Calculated properties

With DFT (PBEsol), we obtain for the band of the scissor of NH2 bonded to Hf (mixed with the scissor of NH2 bonded to Hf and Si; 2 modes per cell) at the reacting site after the step N-HfCl(NH2)2* + NH3 → N-Hf(NH2)3* + HCl (earlier: HfCl4 binds at N-H and loses Cl as HCl, then NH3 replaces the grafted group's Cl with NH2, releasing HCl (twice)) on (0001)-oriented β-Si3N4 with 6.0 NH2 and 6.0 NH surface species per nm² (lateral cell size 1.5 nm²) (remark: such values missed their lab check in r2SCAN+rVV10; the product may have lower forms) an intensity-weighted harmonic frequency ΣI_iω_i/ΣI_i of 1467 cm^-1.

Calculations on a gain peak (mostly the C-H stretch of CH3 bonded to N; the higher in wavenumber of 2 such) in the infrared difference spectrum (after less before, reacting groups only, field normal to the surface, 20 cm-1 line width) of the step SiMe3(NMe2) → SiMe3* + NMe2* on InAs(110) (bare) (lateral cell size 1.6 nm²) with r2SCAN+rVV10 (remark: the product may have lower forms) yield a band position (harmonic approximation) of 2936 cm^-1.

Calculations on the band of the C-C stretch of CH bonded to two C and Hf (the lower in wavenumber of 2 such; one mode per cell) at the reacting site after the step O-H* + Hf(MeCp)2Me(OMe) → O-Hf(MeCp)Me(OMe)* + MeCpH on Q³ α-cristobalite SiO2(101) surface (4.9 SiOH nm⁻²) (lateral cell size 1.6 nm²) with r2SCAN+rVV10 (remark: such values missed their lab check in r2SCAN+rVV10; the product may have lower forms) yield a band position (harmonic approximation) of 1380 cm^-1 and a harmonic wavenumber after deuteration (H → D) of 1361 cm^-1.

Calculations on a defect pair of an Al dopant on an Y site and an O interstitial in bixbyite yttrium oxide (charge -2, C1 symmetry, local vibrational mode: the 3rd highest of 5, mainly a stretch of O-Al) with PBEsol at r2SCAN's lattice (remark: its lab check passed, but had no case like this) yield a harmonic wavenumber ν̃ of 674 cm^-1.

Calculations on In on Ga's site next to Si on Ga's site in wurtzite GaN [P63mc] (charge +1, C1 symmetry, local vibrational mode: the 3rd highest of 7, mainly a stretch of N-Si) with RPBE at r2SCAN's lattice (remark: may lie within the host's longitudinal optical band) yield a harmonic wavenumber ν̃ of 770 cm^-1.

With DFT (r2SCAN), we obtain for a defect pair of a C dopant on an As site and an As vacancy in ZB gallium arsenide (charge +2, Cs symmetry, local vibrational mode: the 2nd highest of 3) a harmonic wavenumber ν̃ of 574 cm^-1, a harmonic vibrational frequency (64-site supercell, single k-point) of 579 cm^-1 and a harmonic LVM frequency (defect carbon as ¹³C instead of ¹²C) of 553 cm^-1.

Calculations on the band of the Ga-O stretch of O bonded to Ga and Mo (mixed with the Mo-O stretch of O bonded to Ga and Mo; one mode per cell) at the reacting site before the step O-H* + O-MoO2Cl* → (O)2MoO2* + HCl (earlier: MoO2Cl2 binds at O-H and loses Cl as HCl) on a-InGaZnO4 with 6.9 surface OH sites per nm² (lateral cell size 1.2 nm²) with DFT (PBEsol) (remark: such values missed their lab check in r2SCAN+rVV10; one small patch, and a learned potential made the glass; less sure, as it couples to atoms that were held) yield a band position (harmonic approximation) of 464 cm^-1.

With r2SCAN+rVV10, we obtain for the band of the symmetric Mo-O stretch of O bonded to Mo and two Ti (mixed with the Mo-O stretch of O bonded to Mo and Ti; one mode per cell) at the reacting site after the step MoO2Cl2 → MoO2Cl* + Cl* on clean TiO2(110) (rutile) (lateral cell size 1.1 nm²) (remark: such values missed their lab check in r2SCAN+rVV10; the product may have lower forms; less sure, as it couples to atoms that were held) a band position (harmonic approximation) of 662 cm^-1.

Calculations on the band of the antisymmetric deformation of CH3 bonded to N (the higher in wavenumber of 2 such; 2 modes per cell) at the reacting site after the step SiMe3* → SiMe2* + Me* (earlier: SiMe3(NMe2) dissociates at its bond to NMe2) on Ir(111) (clean) (lateral cell size 1.0 nm²) with r2SCAN+rVV10 (remark: such values missed their lab check in r2SCAN+rVV10; the product may have lower forms) yield an intensity-weighted harmonic frequency ΣI_iω_i/ΣI_i of 1463 cm^-1 and a harmonic wavenumber after deuteration (H → D) of 1057 cm^-1.

With r2SCAN+rVV10, we obtain for a gain peak (mostly the C-H stretch of CH3 bonded to C; the higher in wavenumber of 2 such) in the infrared difference spectrum (after less before, reacting groups only, field normal to the surface, 20 cm-1 line width) of the step AlMe2(OiPr) → AlMe(OiPr)* + Me* on bare Ru(0001) (1.0 nm² cell) (remark: such values missed their lab check in r2SCAN+rVV10; the product may have lower forms) a band position (harmonic approximation) of 3043 cm^-1.

With RPBE, we obtain for a defect pair of a F dopant on a S site and an O dopant on a S site in 2H-molybdenum disulfide (2H polytype, at the measured lattice, charge +1, C3v symmetry, local vibrational mode: the 3rd highest of 3, mostly of atoms other than the defect's O and F, in a phonon gap) (remark: its lab check passed, but had no case like this) a harmonic wavenumber ν̃ of 250 cm^-1.

Calculations on a defect pair of substitutional B and Cr at an interstitial site in diamond cubic silicon (charge +1, Cs but nearly C3v symmetry, local vibrational mode: the 2nd highest of 2) with DFT (r2SCAN) (remark: a nearby empty level may soften the modes too much) yield a harmonic wavenumber ν̃ of 528 cm^-1, a harmonic vibrational frequency (64-site supercell, single k-point) of 533 cm^-1 and a harmonic vibrational frequency with the defect's ¹¹B replaced by ¹⁰B of 544 cm^-1.